crystal  symmetry  case  method  remark  E_form [eV]
tetragonal LaPt2AlSi  P4/nmm, No. 129  neutral Al antisite on the Pt site (5-fold site), 40-atom supercell, referenced to the pure elements  rVV10  doubtful: it includes the strain energy of another functional's geometry  1.82
cubic WMn2  Fd-3m, No. 227  neutral W-site vacancy, 24-atom simulation cell, W-rich chemical potentials  vdW-DF2  doubtful: it includes the strain energy of another functional's geometry  2.41
monoclinic ordered W0.5Mo1.5C  P2, No. 3  neutral Mo-site vacancy (site 1 of 3), 24-atom supercell, referenced to the pure elements  HSE06 hybrid DFT  doubtful: it includes the strain energy of another functional's geometry  2.67
Ag5Cu4  P31m  neutral Cu-on-Ag antisite (next to 6 Ag and 6 Cu), 27-atom cell, Ag-rich  HSE06 hybrid DFT  doubtful: it includes the strain energy of another functional's geometry  -0.23
orthorhombic ordered Mg0.5Cd0.25Zn0.25Te  Pmm2, No. 25  neutral Te-site vacancy (next to 2 Cd and 2 Mg), 32-atom supercell, referenced to the pure elements  PET-OMAD-S (machine-learned potential)  -  2.56
rhombohedral MgZn6Te7  R3m, No. 160  neutral Zn-site vacancy (site 5 of 6), 42-atom supercell, referenced to the pure elements  vdW-DF-cx  doubtful: it includes the strain energy of another functional's geometry  1.88
hexagonal ordered NbW0.5Mo0.5Se4  P-6m2, No. 187  neutral F interstitial, 36-atom supercell, referenced to the pure elements  r2SCAN+D3(BJ)-ATM  doubtful: it includes the strain energy of another functional's geometry  -1.05
rhombohedral Zr3TaS8  R-3m, No. 166  neutral S interstitial, 24-atom supercell, referenced to the pure elements  optB88-vdW  doubtful: it includes the strain energy of another functional's geometry  1.08
trigonal Hf2TiC3  P-3m1, No. 164  neutral Hf antisite on the Ti site, 48-atom supercell, referenced to the pure elements  DFT (PBEsol)  -  -0.21
tetragonal ordered InAs0.875Sb0.125  P-4m2, No. 115  neutral As-site vacancy (site 1 of 3), 32-atom supercell, referenced to the pure elements  DFT (PBEsol)  -  2.52
AuCu6Sn5  Pm  neutral Sn-on-Cu antisite (next to 1 Au, 2 Cu and 5 Sn), 24-atom cell, from the pure elements  r2SCAN+rVV10+SOC  doubtful: it includes the strain energy of another functional's geometry  0.42
orthorhombic ordered Mg0.5Cd0.5Se  Pmc2_1, No. 26  neutral Se-site vacancy (site 2 of 2), 32-atom supercell, referenced to the pure elements  BLYP+D3  doubtful: it includes the strain energy of another functional's geometry  3.19
rhombohedral K4PbF6  R-3c, No. 167  neutral Pb-site vacancy, 44-atom supercell, referenced to the pure elements  HSE06 hybrid DFT  doubtful: it includes the strain energy of another functional's geometry  3.45
monoclinic Mg3Al2GeO8  Cm, No. 8  neutral O-site vacancy (site 3 of 8), 28-atom supercell, referenced to the pure elements  SOGGA  -  3.60
RbGaPH  P3m1  neutral Rb vacancy, 36-atom cell, from the pure elements  DFT (PBEsol)  -  2.17
hexagonal Hf4ZnAlN2  P-6m2, No. 187  neutral Al-site vacancy, 32-atom supercell, referenced to the pure elements  r2SCAN meta-GGA  -  3.38